Simulation summary

crystal & system & method & remark & momentum-transfer cross section (at 100 eV) [Å²] & momentum-transfer cross section (at 300 eV) [Å²] & momentum-transfer cross section (at 1000 eV) [Å²] & momentum-transfer cross section (at 3000 eV) [Å²] \\
\hline
isolated system of one neutral scandium atom and one neutral chromium atom & lowest electronic state obtained, classical binary collision, repulsive part of the potential only, energy in the centre-of-mass frame & scalar-relativistic ωB97M-V & not checked against measurements & 2.99 & 1.81 & 0.974 & 0.467 \\